Simulation summary

1. SiCl<sub>4</sub>(ads) on Mo<sub>3</sub>Si(110) (Si-term., 3.7 N(CH<sub>3</sub>)<sub>2</sub>/nm² preadsorbed), lateral cell area: 1.35 nm²: rev-vdW-DF2 (remark: the search may have missed a lower arrangement of the layer) intramolecular Cl–Si bond length of the adsorbed species 2.04 Å